Calculated properties

Co3InSn5 (space group C2/m) / r2SCAN / PDOS(EF) of cobalt 3d orbitals per eV per atom of Co: 0.13 / PDOS(EF) of indium 5s orbitals per eV per atom of In: 0.032 / PDOS(EF) of indium 5p orbitals per eV per atom of In: 0.15 / PDOS(EF) of tin 5s orbitals per eV per atom of Sn: 0.023 / PDOS(EF) of tin 5p orbitals per eV per atom of Sn: 0.13
SnZnCuHf (space group Pmmm, orthorhombic) / r2SCAN / PDOS(EF) of hafnium 5d orbitals per eV per atom of Hf: 0.75 / PDOS(EF) of copper 3d orbitals per eV per atom of Cu: 0.088 / PDOS(EF) of zinc 3d orbitals per eV per atom of Zn: 0.009 / PDOS(EF) of tin 5s orbitals per eV per atom of Sn: 0.004 / PDOS(EF) of tin 5p orbitals per eV per atom of Sn: 0.13
La2NiSn3 (space group Pmm2) / r2SCAN / PDOS(EF) of lanthanum 5d orbitals per eV per atom of La: 0.75 / PDOS(EF) of lanthanum 4f orbitals per eV per atom of La: 0.054 / PDOS(EF) of nickel 3d orbitals per eV per atom of Ni: 0.33 / PDOS(EF) of tin 5s orbitals per eV per atom of Sn: 0.014 / PDOS(EF) of tin 5p orbitals per eV per atom of Sn: 0.14
SrW4O12 (space group Im-3m) / r2SCAN+U / PDOS(EF) of strontium 4d orbitals per eV per atom of Sr: 0.012 / PDOS(EF) of tungsten 5d orbitals per eV per atom of W: 0.56 / PDOS(EF) of oxygen 2p orbitals per eV per atom of O: 0.041
AuAg₂AsSe₄ (space group I4̄, tetragonal) / r2SCAN+rVV10 / PDOS(EF) of silver 4d orbitals per eV per atom of Ag: 0.008 / PDOS(EF) of gold 5d orbitals per eV per atom of Au: 0.018 / PDOS(EF) of arsenic 4s orbitals per eV per atom of As: 0.00 / PDOS(EF) of arsenic 4p orbitals per eV per atom of As: 0.001 / PDOS(EF) of selenium 4p orbitals per eV per atom of Se: 0.020
Fr₃P₂ (space group C2/c, monoclinic) / r2SCAN+rVV10 / PDOS(EF) of phosphorus 3p orbitals per eV per atom of P: 0.92
Zn₂Ag₂La (space group I4/mmm, tetragonal) / r2SCAN / PDOS(EF) of lanthanum 5d orbitals per eV per atom of La: 1.52 / PDOS(EF) of lanthanum 4f orbitals per eV per atom of La: 0.19 / PDOS(EF) of silver 4d orbitals per eV per atom of Ag: 0.048 / PDOS(EF) of zinc 3d orbitals per eV per atom of Zn: 0.007
Rh₂LaP (space group Cmcm, orthorhombic) / r2SCAN / PDOS(EF) of lanthanum 5d orbitals per eV per atom of La: 0.39 / PDOS(EF) of lanthanum 4f orbitals per eV per atom of La: 0.064 / PDOS(EF) of rhodium 4d orbitals per eV per atom of Rh: 0.44 / PDOS(EF) of phosphorus 3p orbitals per eV per atom of P: 0.25
GaSiP₃ (space group Pnma, orthorhombic) / r2SCAN / PDOS(EF) of gallium 4s orbitals per eV per atom of Ga: 0.021 / PDOS(EF) of gallium 4p orbitals per eV per atom of Ga: 0.001 / PDOS(EF) of silicon 3p orbitals per eV per atom of Si: 0.004 / PDOS(EF) of phosphorus 3p orbitals per eV per atom of P: 0.029
Zn₆AuPt (space group C2/m, monoclinic) / r2SCAN / PDOS(EF) of platinum 5d orbitals per eV per atom of Pt: 0.17 / PDOS(EF) of gold 5d orbitals per eV per atom of Au: 0.052 / PDOS(EF) of zinc 3d orbitals per eV per atom of Zn: 0.006
ScCo3P2 (space group C2/m) / r2SCAN / PDOS(EF) of scandium 3d orbitals per eV per atom of Sc: 0.26 / PDOS(EF) of cobalt 3d orbitals per eV per atom of Co: 0.47 / PDOS(EF) of phosphorus 3p orbitals per eV per atom of P: 0.12
dhcp cobalt (space group P6₃/mmc, hexagonal) / r2SCAN / PDOS(EF) of cobalt 3d orbitals per eV per atom of Co: 0.54
RuNiCa₂Ge₂ (space group P4̄m2, tetragonal) / r2SCAN / PDOS(EF) of calcium 3d orbitals per eV per atom of Ca: 0.52 / PDOS(EF) of nickel 3d orbitals per eV per atom of Ni: 0.39 / PDOS(EF) of ruthenium 4d orbitals per eV per atom of Ru: 0.78 / PDOS(EF) of germanium 4s orbitals per eV per atom of Ge: 0.033 / PDOS(EF) of germanium 4p orbitals per eV per atom of Ge: 0.35
ScZrRh6 (space group P63/mmc) / r2SCAN / PDOS(EF) of scandium 3d orbitals per eV per atom of Sc: 0.63 / PDOS(EF) of zirconium 4d orbitals per eV per atom of Zr: 1.06 / PDOS(EF) of rhodium 4d orbitals per eV per atom of Rh: 0.79
LaYAu2Bi4 (space group P4mm) / r2SCAN+rVV10 / PDOS(EF) of lanthanum 5d orbitals per eV per atom of La: 0.29 / PDOS(EF) of lanthanum 4f orbitals per eV per atom of La: 0.14 / PDOS(EF) of yttrium 4d orbitals per eV per atom of Y: 0.30 / PDOS(EF) of gold 5d orbitals per eV per atom of Au: 0.060 / PDOS(EF) of bismuth 6s orbitals per eV per atom of Bi: 0.028 / PDOS(EF) of bismuth 6p orbitals per eV per atom of Bi: 0.41
Au₃AgCa₂Ge₄ (space group P4̄m2, tetragonal) / r2SCAN / PDOS(EF) of calcium 3d orbitals per eV per atom of Ca: 0.23 / PDOS(EF) of silver 4d orbitals per eV per atom of Ag: 0.095 / PDOS(EF) of gold 5d orbitals per eV per atom of Au: 0.11 / PDOS(EF) of germanium 4s orbitals per eV per atom of Ge: 0.057 / PDOS(EF) of germanium 4p orbitals per eV per atom of Ge: 0.46
IrNi₂Sr (space group R3̄m, rhombohedral) / r2SCAN / PDOS(EF) of strontium 4d orbitals per eV per atom of Sr: 0.11 / PDOS(EF) of nickel 3d orbitals per eV per atom of Ni: 1.42 / PDOS(EF) of iridium 5d orbitals per eV per atom of Ir: 1.88
Ir₅CoHf₆ (space group P2/m, monoclinic) / r2SCAN / PDOS(EF) of hafnium 5d orbitals per eV per atom of Hf: 0.54 / PDOS(EF) of cobalt 3d orbitals per eV per atom of Co: 0.22 / PDOS(EF) of iridium 5d orbitals per eV per atom of Ir: 0.35
InAuTi₄ (space group Cmmm, orthorhombic) / r2SCAN / PDOS(EF) of titanium 3d orbitals per eV per atom of Ti: 0.78 / PDOS(EF) of gold 5d orbitals per eV per atom of Au: 0.077 / PDOS(EF) of indium 5s orbitals per eV per atom of In: 0.014 / PDOS(EF) of indium 5p orbitals per eV per atom of In: 0.34
Ba3Pd2As2 (space group Immm) / r2SCAN+rVV10 / PDOS(EF) of barium 5d orbitals per eV per atom of Ba: 0.25 / PDOS(EF) of palladium 4d orbitals per eV per atom of Pd: 0.29 / PDOS(EF) of arsenic 4s orbitals per eV per atom of As: 0.005 / PDOS(EF) of arsenic 4p orbitals per eV per atom of As: 0.30
RuVTi₂ (space group P4/mmm, tetragonal) / r2SCAN / PDOS(EF) of titanium 3d orbitals per eV per atom of Ti: 0.81 / PDOS(EF) of vanadium 3d orbitals per eV per atom of V: 0.65 / PDOS(EF) of ruthenium 4d orbitals per eV per atom of Ru: 0.21
Al₂TaSc (space group P4/mmm, tetragonal) / r2SCAN / PDOS(EF) of scandium 3d orbitals per eV per atom of Sc: 0.68 / PDOS(EF) of tantalum 5d orbitals per eV per atom of Ta: 0.43 / PDOS(EF) of aluminum 3p orbitals per eV per atom of Al: 0.12
VHoB₄ (space group Pbam, orthorhombic) / r2SCAN / PDOS(EF) of holmium 5d orbitals per eV per atom of Ho: 0.18 / PDOS(EF) of vanadium 3d orbitals per eV per atom of V: 0.58 / PDOS(EF) of boron 2p orbitals per eV per atom of B: 0.051
GaAgMg₂ (space group P4/mmm, tetragonal) / r2SCAN / PDOS(EF) of silver 4d orbitals per eV per atom of Ag: 0.032 / PDOS(EF) of gallium 4s orbitals per eV per atom of Ga: 0.11 / PDOS(EF) of gallium 4p orbitals per eV per atom of Ga: 0.47